Calculated properties

Q: What does PBEsol on HSE06 geometries give for Sc on La's site in hexagonal La2O3 (P-3m1) (charge +1, spin 1/2, about Cs symmetry, nucleus: La with 7 O at 2.34 to 2.80 Å, 2.8 Å from the atom with the most spin, mean of 2 alike) (remark: the isotropic part lacks core polarization)?
A: The isotropic part of the ¹³⁹La hyperfine tensor is -8.54 MHz and the axial component T of the ¹³⁹La A-tensor (A∥ = a$_{iso}$ + 2T) is -0.69 MHz.

Q: What does DD-PBE0 on HSE06 geometries give for the C$_{O}$–La$_{Zr}$ complex in HfZrO$_4$ (HZO) (Pc, monoclinic) (polar orthorhombic phase, Hf and Zr in alternate (001) planes, charge 0, spin 1/2, on the O site with 1 Hf and 2 Zr at a mean 2.11 Å, about C1 symmetry, nucleus: La with 7 O at 2.33 to 2.97 Å and 1 C at 2.53 Å, part of the defect, 2.53 Å from the atom with the most spin) (remark: the isotropic part lacks core polarization)?
A: The isotropic part of the ¹³⁹La hyperfine tensor is -35.2 MHz and the axial component T of the ¹³⁹La A-tensor (A∥ = a$_{iso}$ + 2T) is 7.31 MHz.